Calculations on gaseous MeOH (name: methanol) with G0W0@ωB97X-D3(BJ)//ωB97X-D3(BJ) yield an ionization energy of occupied level 1, counted from the highest, degenerate levels grouped of 11.2 eV, an ionization energy of occupied level 2, counted from the highest, degenerate levels grouped of 12.9 eV, an ionization energy of occupied level 3, counted from the highest, degenerate levels grouped of 15.3 eV, an ionization energy of occupied level 4, counted from the highest, degenerate levels grouped of 15.8 eV and an ionization energy of occupied level 5, counted from the highest, degenerate levels grouped of 17.8 eV.
With G0W0@ωB97X-D3(BJ)//ωB97X-D3(BJ), we obtain for gaseous TiCl(OMe)3 (name: chlorotrimethoxotitanium) (remark: not checked against measurements) an ionization energy of occupied level 1, counted from the highest, degenerate levels grouped of 10.5 eV, an ionization energy of occupied level 2, counted from the highest, degenerate levels grouped of 10.9 eV, an ionization energy of occupied level 3, counted from the highest, degenerate levels grouped of 11.4 eV, an ionization energy of occupied level 4, counted from the highest, degenerate levels grouped of 11.8 eV, an ionization energy of occupied level 5, counted from the highest, degenerate levels grouped of 12.1 eV and an ionization energy of occupied level 6, counted from the highest, degenerate levels grouped of 15.5 eV.
Calculations on gaseous BH2F (name: fluoroborane) with G0W0@ωB97X-D3(BJ)//ωB97X-D3(BJ) yield an ionization energy of occupied level 1, counted from the highest, degenerate levels grouped of 12.9 eV, an ionization energy of occupied level 2, counted from the highest, degenerate levels grouped of 16.4 eV, an ionization energy of occupied level 3, counted from the highest, degenerate levels grouped of 16.7 eV, an ionization energy of occupied level 4, counted from the highest, degenerate levels grouped of 17.3 eV and an ionization energy of occupied level 5, counted from the highest, degenerate levels grouped of 19.9 eV.
With G0W0@ωB97X-D3(BJ)//ωB97X-D3(BJ), we obtain for gaseous Hf(O)H2 (name: dihydridooxohafnium) (remark: not checked against measurements) an ionization energy of occupied level 1, counted from the highest, degenerate levels grouped of 10.4 eV, an ionization energy of occupied level 2, counted from the highest, degenerate levels grouped of 11.2 eV, an ionization energy of occupied level 3, counted from the highest, degenerate levels grouped of 11.4 eV, an ionization energy of occupied level 4, counted from the highest, degenerate levels grouped of 11.4 eV, an ionization energy of occupied level 5, counted from the highest, degenerate levels grouped of 11.7 eV and an ionization energy of occupied level 6, counted from the highest, degenerate levels grouped of 26.3 eV.